{"compound": "clean α-Al2O3(0001) surface", "method": "r2SCAN ΔSCF on r2SCAN+rVV10 geometries", "remark": "its calibration, in a metal, may not carry over", "core-level Al 2p3/2 binding energy (interior line, about 3 Å deep, from the vacuum level, calibrated to one measured line) [eV]": 78.69}
{"compound": "α-cristobalite SiO2(101) with 4.9 single silanols per nm²", "system": "Al atom (in C3H8AlO2; bonded to 2 O, and to 2 O of the surface) of the adsorbed product of the step O-AlMe(OiPr)* + H2O → O-Al(OH)(OiPr)* + CH4 (earlier: AlMe2(OiPr) monomer binds at O-H and loses Me as CH4), coverage 0.61 per nm²", "method": "PBEsol ΔSCF on r2SCAN+rVV10 geometries", "remark": "its lab check passed, but had no case like this; its calibration, in a metal, may not carry over; the product may have lower forms", "core-level Al 2p3/2 binding energy (from the vacuum level of the adsorbate-free surface, calibrated to one measured line) [eV]": 79.73}
{"compound": "clean (10-10) surface of AlN", "system": "surface Al atom (bonded to 3 N, and to C of the adsorbate; 0.1 Å below the adsorbate-free surface's top heavy atom) beside the adsorbed product of the step SiMe3(NMe2) → SiMe3* + NMe2*, surface coverage 1.08 nm⁻²", "method": "HSE06 ΔSCF on r2SCAN+rVV10 geometries", "remark": "its lab check passed, but had no case like this; its calibration, in a metal, may not carry over; the product may have lower forms", "core-level Al 2p3/2 binding energy (from the vacuum level of the adsorbate-free surface, calibrated to one measured line) [eV]": 78.11}
{"compound": "clean (110) surface of NiAl", "system": "surface Al atom (bonded to 6 Ni and 3 Al, and to F of the adsorbate; 0.2 Å above the adsorbate-free surface's top heavy atom; one of 4 alike) beside intact adsorbed MoF6, surface coverage 1.08 nm⁻²", "method": "RPBE ΔSCF on r2SCAN+rVV10 geometries", "remark": "its lab check passed, but had no case like this; partly dissociated, with a bond stretched by over 18%; its calibration, in a metal, may not carry over", "core-level Al 2p3/2 binding energy (from the Fermi level, calibrated to one measured line) [eV]": 72.89}
{"compound": "clean (110) surface of RuAl", "system": "surface Al atom (bonded to 6 Ru and 3 Al, and to 2 O and Ru of the adsorbate; 0.1 Å below the adsorbate-free surface's top heavy atom; one of 2 alike) beside intact adsorbed RuO4, surface coverage 1.00 nm⁻²", "method": "r2SCAN ΔSCF on r2SCAN+rVV10 geometries", "remark": "its lab check passed, but had no case like this; partly dissociated, with a bond stretched by over 18%; its calibration, in a metal, may not carry over; at best metastable, as a reacted form is lower", "core-level Al 2p3/2 binding energy (from the Fermi level, calibrated to one measured line) [eV]": 72.65}
{"compound": "bare W(110)", "system": "Al atom (in CH3Al; bonded to C, and to 4 W of the surface) of reacted AlMe3 (split into CH3Al (on W) and 2 × CH3 (on W)), coverage 0.88 per nm²", "method": "RPBE ΔSCF on r2SCAN+rVV10 geometries", "remark": "its lab check passed, but had no case like this; its calibration, in a metal, may not carry over; other products may be lower", "core-level Al 2p3/2 binding energy (from the Fermi level, calibrated to one measured line) [eV]": 71.94}
{"compound": "2×1-reconstructed Si(100) slab with both atoms of every dimer singly H-terminated", "system": "Al atom (in AlCl2; bonded to 2 Cl, and to Si of the surface) of the adsorbed product of the step Si-H* + AlCl3 → Si-AlCl2* + HCl, surface coverage 0.85 nm⁻²", "method": "r2SCAN ΔSCF on r2SCAN+rVV10 geometries", "remark": "its lab check passed, but had no case like this; its calibration, in a metal, may not carry over; the product may have lower forms", "core-level Al 2p3/2 binding energy (from the vacuum level of the adsorbate-free surface, calibrated to one measured line) [eV]": 79.38}
{"compound": "adsorbate-free Al (111) facet", "system": "surface Al atom (bonded to 6 Al, and to N of the adsorbate; 0.6 Å above the adsorbate-free surface's top heavy atom) beside the adsorbed product of the step SiMe3(NMe2) → SiMe3* + NMe2*, surface coverage 0.91 nm⁻²", "method": "PBEsol ΔSCF on r2SCAN+rVV10 geometries", "remark": "its lab check passed, but had no case like this; the product may have lower forms", "core-level Al 2p3/2 binding energy (from the Fermi level, calibrated to one measured line) [eV]": 72.77, "core-level Al 2p3/2 binding-energy shift (relative to the substrate's own line) [eV]": 0.13}